Computed values

compound & symmetry & system & functional & remark & result & experiment \\
\hline
TaAs(1 0 0) & I4$_1$md & 5.1 Å film & PET-OMat-S+D3(BJ) (machine-learned potential) & - & surface energy γ 2.90 J/m2 & - \\
NiRu$_3$Si$_8$ & Pm$\bar{3}$m & - & PET-OMat-S (machine-learned potential) & - & V/N 14.8 Å³/atom & - \\
β-GaS & P6$_3$/mmc & 2D sheet, 4 layers & PBEsol+D3 & - & electron band mass 0.47 m_e & - \\
tetragonal LaVO4 & I41/amd & (100) surface, 7.5 Å film & WC & - & calculated lowest direct band-gap energy E$_{dir}$ 3.330 eV & - \\
rutile MgF2 & P42/mnm & - & HSE06@PBE & - & calculated width of the largest electronic gap close to E$_F$ 9.374 eV; calculated energy of the lowest unoccupied state relative to the highest occupied state 9.374 eV & band gap 12.2 eV \\
SnPb$_3$O$_4$ & I4mm & 2D sheet, 2 layers & PBE0@PBE & doubtful & VBM depth below vacuum 4.54 eV & - \\
HfTiN(0 1 0) & Cmmm & 11.2 Å film & DFT-PBE & - & density of states within about 0.2 eV of the Fermi energy 0.821 states/eV per atom & - \\
Cd$_3$Hg$_3$S$_3$Te$_2$Se & P31m & - & HSEsol & - & calculated VBM–CBM gap 0.22 eV & - \\
ScInAlN3 & P3m1 & neutral Al-on-In antisite, 24-atom cell & DFT-HSE06 & - & calculated width of the largest electronic gap close to E$_F$ 2.792 eV; calculated energy of the lowest unoccupied state relative to the highest occupied state 2.792 eV & - \\
CsCl-type YAu & - & - & DFT-PBE & - & calculated VBM–CBM gap 0.00 eV & - \\
fcc Ni & - & substitutional carbon dopant (CNi), 1 in 27 & DFT-PBE & - & density of states within about 0.4 eV of the Fermi energy 1.474 states/eV per atom; spin polarization P close to the Fermi level -60.42 %; total spin moment per cell 14.05 μ_B; largest local magnetic moment (spin contribution) 0.688 μ_B & - \\
In$_3$GaSe$_3$S & - & 2D sheet & SCAN & doubtful & VBM depth below vacuum 6.20 eV & - \\